DFT results

r2SCANh gives La5O18RuTi4 in R3, No. 146 a formation energy of -3.33 eV per atom.

r2SCAN predicts that AlBaSn3 in C2/m, No. 12 has a formation energy of -0.42 eV per atom.

r2SCAN+rVV10 predicts that GeP4Si2 in C2, No. 5 has a formation energy of -0.10 eV per atom.

r2SCAN+U predicts that Au2Mn2O5 in P-1, No. 2 has a formation energy of -1.23 eV per atom.

r2SCAN predicts that GaLaO6Y2 in P1, No. 1 has a formation energy of -3.40 eV per atom.

r2SCAN predicts that TiVPd2Si2 in Pmn21 has a formation energy of -0.71 eV per atom.

r2SCAN+U predicts that FeScTaO5 in P21/c has a formation energy of -3.03 eV per atom.

r2SCANh predicts that Li5MgMnN4 in Pmmn, No. 59 has a formation energy of -0.60 eV per atom.

SCAN predicts that AlLa3O9Sc2 in C2/c, No. 15 has a formation energy of -3.78 eV per atom.

r2SCAN gives CrY in P4/nmm, No. 129 a formation energy of 0.09 eV per atom.

r2SCAN gives InN4NbZn2 in Pmn2_1, No. 31 a formation energy of -0.50 eV per atom.

r2SCAN+rVV10 gives ruthenium trioxide in P2_1/c, No. 14 a formation energy of -0.92 eV per atom.

r2SCAN gives As4Ca4Hf in P2_1/c, No. 14 a formation energy of -1.30 eV per atom.

r2SCAN+rVV10 gives Y2BiO5 in P21/c a formation energy of -2.91 eV per atom.

r2SCAN gives In7Si2 in R-3m a formation energy of 0.18 eV per atom.

r2SCAN gives Al9Mn2 in Amm2, No. 38 a formation energy of -0.14 eV per atom.

r2SCAN+U predicts that Li2Al2VO5 in R3m has a formation energy of -2.77 eV per atom.

r2SCAN predicts that cubic Laves phase Fe2Hf has a formation energy of -0.26 eV per atom.

r2SCAN predicts that Ag2MgW in P2/m, No. 10 has a formation energy of -0.06 eV per atom.

r2SCAN gives Ag2MgO2 in P-1, No. 2 a formation energy of -1.24 eV per atom.

r2SCAN+rVV10 gives AgCu2O4Sb in C2/c, No. 15 a formation energy of -0.86 eV per atom.

r2SCAN+rVV10 gives GaInSb4 in Cm, No. 8 a formation energy of -0.11 eV per atom.

r2SCAN+rVV10 gives Au3P4Sc2 in P1, No. 1 a formation energy of -0.72 eV per atom.

r2SCAN gives B4Be4H21Li in P4/nmm, No. 129 a formation energy of -0.17 eV per atom.

r2SCAN+rVV10 gives S in P2/c (no spin) a formation energy of 0.03 eV per atom. As measured, S (β (monoclinic), P21/c) has a formation enthalpy of 0.3 kJ/mol.

r2SCAN+rVV10 gives AlNO4 in Pca2_1, No. 29 a formation energy of -1.49 eV per atom.

r2SCAN+rVV10 gives Al3Sb3Si4 in C2, No. 5 a formation energy of -0.02 eV per atom.

r2SCAN+rVV10 gives YRhGe in Pnma a formation energy of -1.06 eV per atom.

r2SCAN+rVV10 gives As2CdPb2 in R-3m, No. 166 a formation energy of -0.08 eV per atom.

r2SCAN gives Ba2GeO3 in P21/c a formation energy of -2.49 eV per atom.

r2SCAN+U+rVV10 predicts that AgFeO(SeO3) in Pbca has a formation energy of -1.02 eV per atom.

r2SCAN+rVV10 predicts that Pt3P7 in Pca21 has a formation energy of -0.70 eV per atom.